Calculations on barium strontium aluminum germanide (BaSrAl₇Ge) [P4mm, #99] ((001) plane strained biaxially by +3%) with PBE+D3 yield a density of states within about 0.2 eV of the Fermi energy of 0.339 states/eV per atom.